Simulation summary

Ta₃Te₄(0001) in P6₃/m, film 7.1 angstroms in thickness by DFT (PBEsol) => work function 4.5 eV
LuHCl, sheet by r2SCAN meta-GGA => work function 3.1 eV